HSE06 ΔSCF run on pseudomorphic Si0.5Ge0.5/Si(001), Si atom (bonded to 4 Si at 2.35 to 2.63 Å; 2.1 Å from the defect's centre; 1.0 Å into the Si0.5Ge0.5 from the interface) at a Si vacancy (charge -2; 2.1 Å into the Si0.5Ge0.5 from the interface) in a stack (remark: atoms' shifts narrowly missed their lab check; one small model of the interface; the frozen core made Si's shifts 12% too large in test molecules) finished: E_B(Si 2p, with defect) − E_B(Si 2p, same atom without defect) = -0.76 eV
HSE06-D3(BJ)//r²SCAN+rVV10 run on amorphous Ta2O5 with 4.7 OH per nm², reaction O-Hf(C5H5)(NMe2)2* + H2O → O-Hf(C5H5)(NMe2)(OH)* + HNMe2 (co-reactant's ligand exchange; following O-H* + HfCp(NMe2)3 → O-Hf(C5H5)(NMe2)2* + HNMe2; the grafted Hf is bonded to one O of the surface), 1.27 nm² cell (remark: r2SCAN+rVV10 missed its lab check on barriers; a higher saddle may lie on the way; a lower path may exist; one patch of a glass that a learned potential made; other bonds change too; the barrier may be largely the molecule's release from another site; the starting surface has a lower form) finished: reverse barrier height with respect to the products in their adsorbed state = 0.96 eV
DFT-HSE06 run on Si vacancy (V_Si) near the SiO2/4H-SiC(1-100) interface, 4-fold C-coordinated site in 4H-SiC, 3.7 Å away from interface 1 (remark: one site in one model; the defect moves or rebonds away from this site; this method missed its lab check) finished: (+1/0) charge transition level above the VBM of amorphous SiO2 = 4.13 eV, E_CBM(a-SiO2) − ε(+1/0) = 3.34 eV, trap energy E_T − E_V for the 0/-1 transition, with E_V of 4H-SiC = 2.08 eV, 0/-1 transition level below the CBM of 4H-SiC = 1.06 eV, (0/-1) charge transition level above the VBM of amorphous SiO2 = 4.23 eV, E_CBM(a-SiO2) − ε(0/-1) = 3.24 eV
r²SCAN+rVV10 run on near-interface V_O–Cl defect in an a-HfO2/ML MoS2 stack, within non-crystalline HfO2, 1.1 Å from interface no. 1 (remark: one site in one model; shallow levels aren't counted) finished: stable charge state across the band gap of monolayer MoS2 = 1 e
DFT-r2SCAN run on single Br atom inserted into amorphous W2N, in one cell, at the most stable site, with nearby atoms W 2.59, W 2.59, N 2.84, N 2.90, N 2.95, N 2.96, W 2.97 Å away (remark: a most stable site has a host atom moved to another place, and a lower one may have been missed; a learned potential made the glass) finished: lowest of the three Br vibrational frequencies with host atoms fixed = 148 cm⁻¹, median of the three bromine vibration frequencies in the frozen-host approximation = 186 cm⁻¹, highest of the three Br vibrational frequencies with host atoms fixed = 192 cm⁻¹
PBEsol on r²SCAN+rVV10 geometries run on shorted capacitor of monoclinic (P21/c) ZrO2 (001) between Ni(001) electrodes, 8 cation planes, film clamped to the polar phase's lattice, twofold axis a along the polar phase's long axis, fcc Ni strained to the film, abrupt single-domain model (remark: the same calculation in HSE06 missed its lab check) finished: interfacial E_C − E_F (top and bottom average) = 0.95 eV, hole Schottky barrier φ_p (top and bottom interface average) = 2.70 eV
r²SCAN+rVV10 + harmonic transition-state theory on rescaled r²SCAN geometries and vibrations run on Ta5N6 [P63/mcm], C migration by the interstitial mechanism, at rest C takes a site of N and pushes that atom out, in the fastest direction, within the (001) plane (remark: not checked against measurements; the real crystal is probably full of vacancies, unlike this ideal one; most of the impurity would be trapped at vacancies, so a measured diffusivity would be lower) finished: log₁₀[D(100 °C)/(m² s⁻¹)] = -48.7, log₁₀[D(400 °C)/(m² s⁻¹)] = -29.4, log₁₀[D(800 °C)/(m² s⁻¹)] = -20.4, apparent activation energy of the diffusion coefficient at 400 °C = 3.22 eV, log10 of the diffusion pre-exponential factor D_0 (m²/s) at 400 °C = -5.2
PBEsol on HSE06 geometries run on BN [F-43m], Si on B's site next to a vacancy of N, charge +1, spin 1/2, about Cs symmetry, nucleus: Si with 3 N at 1.76 to 1.81 Å, part of the defect, 2.27 Å from the atom with the most spin (remark: the isotropic part lacks core polarization) finished: ²⁹Si isotropic hyperfine coupling constant = 23.1 MHz, silicon-29 dipolar hyperfine coupling constant (A∥ − A_iso)/2 = -20.3 MHz
DFT-HSE06 run on rutile TiO2 [P42/mnm], interstitial Mo, with the pure elements as reservoirs (remark: a lower state may be missing; an unsure finite-size correction; a hybrid suits this metal reservoir poorly; not checked against measurements) finished: defect formation energy at mid-gap = -3.90 eV, defect charge state q (E_F at midgap) = 6 e, defect formation energy of the +6 charge state for E_F at the valence band edge = -14.16 eV
CCSD(T)//ωB97X-D3(BJ) run on gaseous ZnEt(iPr), name: ethyl(isopropyl)zinc (remark: not checked against measurements; more diffuse functions might bind the anion more; the ion is at best metastable) finished: adiabatic EA = -0.38 eV, vertical detachment energy (VDE) of the anion = 0.18 eV
RPBE//rev-vdW-DF2 run on reaction HI* → H* + I* on Si-terminated tetragonal MoSi2(112) precovered with 6.5 I per nm², 1.24 nm² surface supercell (remark: the surface itself rearranges; the layer has a lower arrangement that the search missed) finished: transition-state energy relative to the adsorbed reactant = 1.01 eV
DFT-HSE06 run on beta-gallia [C2/m], defect pair of a sulfur dopant on an oxygen site and an oxygen monovacancy, at O sites with 3 Ga neighbors (average 1.91 Å) and 4 Ga neighbors (average 2.01 Å), spin moment 0 μB in the +2 charge state and 1 μB in the +1 charge state, with the +1 charge state in a metastable structure (remark: one charge is never the lowest (negative U); from an extrapolated curve; such values missed their lab check) finished: Franck–Condon energy E_FC in final charge state +1, from the ground-state geometry of initial charge state +2 = 0.82 eV, S (q = +1, from the q = +2 geometry) = 29
r²SCAN+rVV10 run on clean bixbyite Y2O3(111) surface, etch step *YBr + HBr(g) → *YBr-Br + H (on 1 O) (HBr splitting its H-Br bond; once the site has reacted with 1 HBr), 1.94 nm² supercell (remark: not checked against measurements; no saddle was found) finished: activation energy relative to the start of the reaction path = 0.00 eV
B3LYP-D4/C-PCM run on fourth transition state in the aqueous oxidation of the Al-P bond of Al(OH)2(H2O)-PH2 (a cluster model of AlP) by H2O2, 3 further explicit waters, etchant at 1 mol/L, multistep oxidation; at this point: P-O forms, Al-P breaks, O-O breaks and H transfer finished: interatomic distance r(Al-P) for the bond to the departing group = 2.843 Å, magnitude of the imaginary wavenumber = 564 cm⁻¹
r²SCAN+rVV10 run on bare (100) facet of TiN, band of the antisymmetric Si-C stretch of CH3 bonded to Si (mixed with the rock of CH3 bonded to Si; N-Si stretch of Si bonded to three C and N; the higher in wavenumber of 2 such; one mode per cell) at the reacting site after the step SiMe3Cl → SiMe3* + Cl*, 1.2 nm² supercell (remark: such values missed their lab check in r2SCAN+rVV10; the product may have lower forms) finished: ν̃_harm = 738 cm⁻¹
r²SCAN+rVV10//rev-vdW-DF2 run on the reaction NO* → N* + O* on Al/Ru-terminated RuAl(110) (remark: the same calculation in rev-vdW-DF2 missed its lab check; the slab's lower magnetic state isn't used) finished: transition-state energy relative to the adsorbed reactant = 0.17 eV
HSE06 on r²SCAN geometries run on a-In–Ga–Zn–O with cation ratio In:Ga:Zn = 2:1:3, O atom (bonded to 1 In and 3 Zn at 1.90 to 2.19 Å), quenched structure 7, no defects (remark: such values missed their lab check; a learned potential made the glass) finished: ¹⁷O quadrupole coupling C_Q (eQV_zz/h) = -2.55 MHz
r²SCAN with half a core hole run on amorphous In-Ga-O with In:Ga = 2:1, O atom (neighbours In at 2.12 Å (which has 5 O), In at 2.13 Å (5 O), Ga at 2.20 Å (5 O), In at 2.38 Å (6 O); 2.22 Å from the defect) at an O vacancy (charge +2; the missing O was bonded to 4 In; nearest metals In at 2.2 Å, In at 2.3 Å, In at 2.3 Å, In at 2.5 Å and In at 3.6 Å), broadening = 1 eV, energy calibrated to expt. ZnO peak (remark: such values missed their lab check; a learned potential made the glass) finished: rising-edge energy at 0.25 Mb in the O K-edge absorption spectrum = 531.16 eV, O K-edge XAS intensity-weighted average energy (IWAE, 528–548 eV) = 538.17 eV, O K-edge NEXAFS peak position (1st of 3) = 534.5 eV, energy of the 2nd of 3 peaks in the O K-edge XANES = 538.1 eV, oxygen K-edge NEXAFS peak position (3rd peak out of 3) = 543.8 eV
DFT-r2SCAN run on aluminium nitride [P63mc], periodically ordered alloy containing 1 Sb_N per 8 N lattice sites, wurtzite-type, uncharged Al8N7Sb cell in space group P3m1, under pure shear stress along [-12-10] on (10-10), remaining stresses relaxed (remark: not checked against measurements; earlier instabilities weren't tested) finished: ideal shear strength τ_max (first peak of true stress vs. strain) = 9.75 GPa, shear strain (engineering) at peak stress = 19.2 %, Δτ_ideal/τ_ideal(pure host) = -51.0 %
DFT-r2SCAN run on CuAu-I ordered In0.5Ga0.5As [P-4m2], defect pair of a sulfur dopant on an arsenic site and a zinc dopant on a gallium site, alternating In and Ga (001) planes (real alloy largely random), charge state 0 finished: average Bader charge of 2 As atoms 3.1 Å from the defect center = -0.70 e, Ga Bader charge (one atom, 3.2 Å from the defect center) = 0.77 e, As Bader charge (one atom, 3.2 Å from the defect center) = -0.71 e, average Bader charge of 2 In atoms 3.3 Å from the defect center = 0.80 e, average Bader charge of 2 As atoms 4.2 Å from the defect center = -0.69 e, average Bader charge of 2 As atoms 4.3 Å from the defect center = -0.69 e
HSE06 on r²SCAN geometries run on amorphous In-Ga-O with In:Ga = 1:1, O atom (of a hydroxyl; neighbours Ga at 2.09 Å (which has 4 O), In at 2.40 Å (6 O), In at 2.40 Å (6 O); H at 0.973 Å; 0.97 Å from the defect) at interstitial H (charge -1; as a hydroxyl; nearest metals Ga at 2.6 Å, In at 2.6 Å, In at 2.6 Å, Ga at 3.1 Å and In at 3.2 Å) (remark: such values missed their lab check; a learned potential made the glass; it may ionize in a larger cell; metals trap two of the electrons, and in HSE06 such forms are almost never as stable as charge +1; includes a lasting rearrangement of the glass) finished: ¹⁷O quadrupole coupling C_Q (eQV_zz/h) = -6.12 MHz, quadrupolar asymmetry parameter η_Q = 0.21
PBE0-D3(BJ)//ωB97X-D3(BJ) run on gas-phase dissociation YCp2(SH) → YCp2 + SH (remark: not checked against measurements) finished: BDE(0 K) = 4.22 eV
r²SCAN+rVV10 run on α-cristobalite SiO2(101) with 4.9 single silanols per nm², loss peak (mostly the O-H stretch of OH bonded to Si and Zr) in the infrared difference spectrum (after less before, reacting groups only, field normal to the surface, 20 cm-1 line width) of the step Zr-O-H* + Hf(NMe2)4 → Zr-O-Hf(NMe2)3* + HNMe2 (earlier: ZrCl4 binds at O-H and loses Cl as HCl, then H2O replaces the grafted group's Cl with OH, releasing HCl (three times)), 1.6 nm² cell (remark: such values missed their lab check in r2SCAN+rVV10; the product may have lower forms) finished: ν̃_harm = 3702 cm⁻¹
r²SCAN+rVV10 run on bare (100) facet of MgO, band of the antisymmetric C-H stretch of CH3 bonded to Mg and Si (mixed with the antisymmetric C-H stretch of CH3 bonded to Si; 2 modes per cell) at the reacting site after the step SiMe3(NMe2) → SiMe3* + NMe2*, 1.4 nm² supercell (remark: such values missed their lab check in r2SCAN+rVV10; the product may have lower forms) finished: harmonic wave number of the lowest-energy mode in the band = 3065 cm⁻¹, maximum harmonic wavenumber among the band's modes = 3097 cm⁻¹